First-principles data

Compound, Symmetry, System, Method, Remark, Result
ScCsTe₂O₈, P-3m1, with the lattice vectors of ScCsSe₂O₈, hybrid DFT (HSE06), doubtful, directionally averaged hole effective mass (harmonic mean) 2.654 m_e
Ag₅Li₃, P4/mmm, -, DFT-PBEsol, -, N(E) within ~0.2 eV of EF 0.337 states/eV per atom
BaAuGa, Pnma, -, SevenNet-l3i5 (machine-learned potential), doubtful: it relaxed to a cell whose proportions differ from the given one's by over 8%; without LO-TO splitting, top zone-centre optical mode 106 1/cm
CoRuNi₁₆, C2/m, -, hybrid DFT (HSE06), "doubtful: the run may have ended in a false, metastable or unconverged electronic or spin state", N(E) within ~0.4 eV of EF 0.274 states/eV per atom; spin polarisation of the electronic states near the Fermi level -24.57 %; maximum spin magnetic moment on a single atom 2.192 μ_B
Ga₆PAs₅, Cm, (010)-plane biaxial strain: -2%, GFN1-xTB (tight binding), -, "total energy per atom referenced to zero strain 6.497 meV/atom; average in-plane normal stress (+ tensile, − compressive) -2.272 GPa"
GaNbO4, C2/m, +1.5% biaxial strain in the (001) plane, DFT (r2SCAN), -, "total energy per atom referenced to zero strain 5.912 meV/atom; average in-plane normal stress (+ tensile, − compressive) 5.154 GPa"
Hf₂TeSH₂Br₂, Pm, -, SevenNet-l3i5+D3(BJ) (machine-learned potential), -, shear modulus (VRH average) 27.27 GPa; polycrystalline Young's modulus (Hill) 71.48 GPa; νH 0.311
Hf₂Zr₂S₅Se₃, Pm, strained +1.5% in shear between [100] and [010], DFT (LDA), -, calculated smallest direct gap 0.479 eV